{"compound": "amorphous InGaZnO4 of low density (4.75 g/cm³)", "system": "In atom (bonded to 6 O at 2.07 to 2.62 Å), defect-free, quenched sample 5", "method": "HSE06 on r²SCAN geometries", "remark": "such values missed their lab check, which had only other elements; a learned potential made the glass", "¹¹⁵In NMR quadrupolar coupling parameter C_Q [MHz]": 377}